First-principles data

| formula | system | theory | remark | ¹⁷O quadrupolar coupling constant C_Q [MHz] |
|---|---|---|---|---|
| amorphous InGaZnO4 of low density (5.24 g/cm³) | O atom (bonded to 1 In and 2 Ga; 3.61 Å from the defect) at an O vacancy holding one H (charge +1; as H on metal; the missing O was bonded to 2 In and 1 Zn; nearest metals In at 2.0 Å, In at 2.1 Å, Zn at 2.2 Å, Zn at 3.1 Å and Ga at 3.2 Å) | HSE06 on r2SCAN geometries | such values missed their lab check; a learned potential made the glass | 3.85 |